Computed values

* tetragonal MnCsF$_{4}$ (space group P4/n): r2SCAN+U and HSE06 frequency of the highest polar LO mode 687 cm-1
* aluminum bismuth phosphide Al2BiP (space group I-42d): r2SCAN and r2SCAN+rVV10 frequency of the highest polar LO mode 445 cm-1
* α-AlF$_{3}$ (space group R$\bar{3}$c): DFT (r2SCAN) frequency of the highest polar LO mode 805 cm-1
* tetragonal Ga$_{2}$CaTe$_{4}$ (space group I422): r2SCAN and r2SCAN+rVV10 frequency of the highest polar LO mode 224 cm-1